Simulation summary

Crystal & Space group & Theory & Bulk modulus [GPa] \\
\hline
Mg$_{4}$Sr$_{4}$Si$_{3}$Ge & Pm, No. 6 & DFT (PBEsol) & 46 \\